Simulation summary

trigonal BiPdSbO6 (P312) by r2SCAN (remark: signs depend on the cell's orientation) => electrons' part of the Pockels coefficient (r22) -2.00 pm/V, electrons' part of the Pockels coefficient (r41) 0.00 pm/V
hexagonal YInSeS (P-6m2) by r²SCAN and r²SCAN+rVV10 (remark: signs depend on the cell's orientation) => electrons' part of the Pockels coefficient (r22) -0.66 pm/V
tetragonal YInV2O8 (I-4m2) by r2SCAN (remark: signs depend on the cell's orientation) => electrons' part of the Pockels coefficient (r13) 0.03 pm/V, electrons' part of the Pockels coefficient (r51) 0.03 pm/V
monoclinic Ba2Ti6O11N2 (Cm) by r2SCAN (remark: signs depend on the cell's orientation) => electrons' part of the Pockels coefficient (r13) -0.25 pm/V, electrons' part of the Pockels coefficient (r33) -0.13 pm/V, electrons' part of the Pockels coefficient (r62) 0.01 pm/V, electrons' part of the Pockels coefficient (r51) -0.21 pm/V, electrons' part of the Pockels coefficient (r53) -0.09 pm/V, electrons' part of the Pockels coefficient (r11) -0.31 pm/V